Calculated properties

Task: estimate the r²SCAN result for Lu2Se3 (space group #71).
Answer: ΔH_f -2.09 eV atom⁻¹

Task: estimate the MACE-MPA-0 (machine-learned potential) result for NbSiAs(100) (space group #129) (13.9 Å slab).
Answer: specific surface energy 1.87 J m⁻²